HfBeB (P63/mmc) was studied in r2SCAN, where its formation energy equals -0.6 eV atom⁻¹.

KAsS2 (Cc) was studied in HSE06, where its calculated energy band gap equals 2.8 eV.

Within r²SCANh, MgIn2Te4 (I-4) is found to have an average volume per atom of 36 Å3/atom.

Within r2SCAN, alpha′H-Ca2SiO4 (Pnma) is found to have a density ρ of 3.21 g cm⁻³, a signed distance to the hull of all other phases (positive above) of 35 meV atom⁻¹ and an E_coh of 6.18 eV atom⁻¹. Experimentally, it has a density of 2.97 g/cm³ (γ (olivine structure), 293 K).

Within PBE, K2SiH7 (R-3m) is found to have an average volume per atom of 13 Å3/atom.

Ba3SrSnTeS4 (P4/nmm) was studied in r2SCAN, where its average volume per atom equals 32 Å3/atom.

Within r2SCAN, ThPt5Si (R-3m) is found to have a density ρ of 16.74 g cm⁻³, an E_coh of 6.42 eV atom⁻¹ and a DOS at the Fermi level of 0.283 per eV per atom.

Within r2SCAN, MnCo2B3 (P212121) is found to have a density ρ of 7.20 g cm⁻³, an E_coh of 5.51 eV atom⁻¹ and a DOS at the Fermi level of 0.409 per eV per atom.

Within r2SCAN, CuZn2InSe4 (I-42m) is found to have a formation energy of -0.7 eV atom⁻¹.

Cs3Ag3BiAs (R3m) was studied in r²SCAN+rVV10, where its density ρ equals 5.97 g cm⁻³ and its E_coh equals 2.56 eV atom⁻¹.

K2Ge2TeO8 (C2/m) was studied in r²SCAN+rVV10, where its formation energy equals -1.6 eV atom⁻¹.

Be3BrF5 (C2) was studied in HSE06, where its calculated energy band gap equals 7.1 eV.

Within r2SCAN, LiErF4 (I41/a) (remark: 4f moments left out) is found to have a magnetization M of 0.0 μ_B/atom.

KTlCl4 (I41/a) was studied in r2SCAN, where its shear modulus of elasticity equals 6 GPa and its modulus of elasticity in tension equals 16 GPa.

Within r2SCAN, Y3InB (Pm-3m) is found to have a calculated energy band gap of 0.0 eV.

Within PBEsol+DMFT at 600 K with a fixed double counting, Hf2Co5NiB2 (P4/mbm) (double counting: fixed, kelvin: 600) is found to have a spectral weight on magnetic ions normalised to the total at the poorer edge of the DMFT energy gap, assigned 0 if there is no gap or a broad band sets it of 0.0 %.